First-principles data

Formula	Space group	Case	Theory	Remark	Substitution energy [eV]
AgNO2	Imm2	Si substituting for N, 1 in 8	PET-OMat-S+D3(BJ) (machine-learned potential)	doubtful: it relaxed to a cell whose proportions differ from the given one's by over 8%	-2.9